Calculated properties

bare (001) face of GaAs with the β-type centered (4×4) reconstruction, reaction GeH4(g) → GeH3* + H* (dissociative adsorption) at the two atoms of one dimer (bare As and bare As), dimer located midway along its block, lateral cell area 1.28 nm²
functional: r²SCAN+rVV10
zero-point correction to the activation barrier (from the adsorbed state): -0.07 eV
zero-point correction to the transition-state energy (relative to the separated reactants): -0.04 eV
zero-point correction to the adsorption energy before reaction: 0.03 eV

hydroxylated α-cristobalite SiO2(101) with 4.9 single silanols per nm², reaction O-Co(C5H5)* + N2H4 → O-Co(NHNH2)* + CpH (co-reactant's ligand exchange; following O-H* + CoCp2 → O-Co(C5H5)* + CpH; the grafted Co is bonded to one O and one OH of the surface), surface supercell of 1.63 nm²
functional: r²SCAN+rVV10
remark: the reference surface isn't in its lowest form
zero-point correction to the activation barrier (from the adsorbed state): -0.17 eV

hydrogen-passivated (2×1) reconstruction of the germanium (001) surface, outside the reaction site, reaction C3H7* → H* + C3H6(g) (β-hydride elimination; the group's β H atom goes to the Ge atom that bore the alkyl) at the two atoms of one dimer (Ge-C3H7 and Ge-H), surface supercell of 2.56 nm²
functional: r²SCAN+rVV10
zero-point correction to the activation barrier: -0.19 eV
zero-point correction to the reaction energy (to the separated products): -0.19 eV

bare TiN(100) facet, reaction SiCl4 → SiCl3* + Cl* (dissociative adsorption), surface supercell of 1.16 nm²
functional: r²SCAN+rVV10
zero-point correction to the activation barrier (from the adsorbed state): -0.08 eV
zero-point correction to the transition-state energy (relative to the separated reactants): -0.06 eV
zero-point correction to the adsorption energy before reaction: 0.02 eV
zero-point correction to the reaction energy (from the separated reactants to the product): -0.03 eV

4H-SiC(11-20), bare, etch step CH2F2(g) → CH2 (on 1 Si) + 2 F (each on 1 Si) (CH2F2 breaking its C-F bond), cell area 1.07 nm²
functional: r²SCAN+rVV10
remark: its electronic state is in doubt
zero-point correction to the activation barrier (from the adsorbed state): -0.10 eV
zero-point correction to the transition-state energy (relative to the separated reactants): -0.08 eV
zero-point correction to the reaction energy (from the separated reactants to the product): -0.12 eV

hydroxylated α-phase Al2O3(0001) at 15.3 bridging OH per nm², reaction O-H* + B(NMe2)3 → O-B(NMe2)2* + HNMe2 (first ligand exchange), simulation cell of area 1.37 nm²
functional: r²SCAN+rVV10
zero-point correction to the activation barrier (from the adsorbed state): 0.00 eV
zero-point correction to the transition-state energy (relative to the separated reactants): 0.02 eV
zero-point correction to the adsorption energy before reaction: 0.02 eV
zero-point correction to the reaction energy (from the separated reactants to the separated products): -0.06 eV

(111)-oriented silicon in which every top surface atom carries one H atom, etch step (*Si)SiI3 + I2(g) → *SiI + SiI4(g) (I2 breaking the last Si-Si back bond; once the site has reacted with 2 HI), in-plane cell area of 1.15 nm²
functional: r²SCAN+rVV10
remark: other bonds change too; the etchant has already bound at the start; the saddle may be that of another motion
zero-point correction to the activation barrier (from an intermediate): -0.03 eV
zero-point correction to the transition-state energy (relative to the separated reactants): -0.02 eV